Simulation summary

r²SCAN on HSE06 geometries run on monoclinic ZrO2 in P21/c, Nb_Zr–V_O complex, charge +2, spin 1/2, on the O site with 3 Zr at a mean 2.09 Å, about C1 symmetry, nucleus: Zr with 7 O at 2.05 to 2.28 Å, 3.4 Å from the atom with the most spin (remark: hardly checked against measurements for such a metal; the isotropic part lacks core polarization; in a test radical the isotropic part was over 25% off the all-electron value) finished: b(⁹¹Zr) (axial hf coupling, A∥ = a + 2b) = -0.82 MHz